monoclinic hafnium dioxide (P2₁/c, monoclinic), Zr_{Hf}-Cuᵢ, charge +2, spin 1/2, about C1 symmetry, nucleus: O with 1 Cu at 1.90 Å and 3 Hf at 2.14 to 2.20 Å, 1.9 Å from the atom with the most spin, the lower in isotropic coupling's size of 2 such by r2SCAN on HSE06 geometries => quadrupole coupling eQVzz/h of ¹⁷O -3.52 MHz, net spin on the atom (in its Voronoi cell) 0.105 electrons